Calculated properties

## intermediate in the gas-phase ligand-exchange reaction RhCl3 + Al(C2H5)3 → Rh(C2H5)Cl2 + Al(C2H5)2Cl, singlet state, old and new bonds both present
ωB97X-D3(BJ) results
Rh–Al distance for the extra bond between the two reactants: 2.33 Å
Mayer bond index of the additional Rh–Al bond joining the two reactants: 0.46
Rh–C distance for the extra bond between the two reactants: 2.27 Å
Mayer bond index of the additional Rh–C bond joining the two reactants: 0.52
total Hirshfeld charge of the reactant 1 fragment: -0.35 e